r2SCAN+rVV10 gives a top Y atom (originally bonded to 3 O and 3 F) carrying 2 H (the surface has 2 F fewer) on fluorinated Y2O3(111) surface of the bixbyite phase at a F coverage of 3.1 nm⁻² (surface unit cell of 1.94 nm²) a Bader charge of the Y atom of 2.17 e, an overall QTAIM (Bader) charge of the ligands of -1.48 e, a Δz of the Y atom (positive outward) of -0.02 Å, a shortest surface bond of the Y atom of 2.18 Å and a number of surface bonds retained by the Y atom of 4.
r2SCAN+rVV10 gives a neutral Y atom on Al's site in H-covered AlN(000-1) (3/4-monolayer H on the top-layer atoms, 1.00 nm² in-plane cell) (remark: includes a rearrangement of the surface; charges from the smooth valence density) a Bader charge of the Y atom (in the fourth atomic layer) of 1.97 e.
r²SCAN predicts that Y on Mg's site in MgAl2O4 spinel (Fd-3m) has a Bader charge on Y for defect charge state q = +1 of 2.20 e.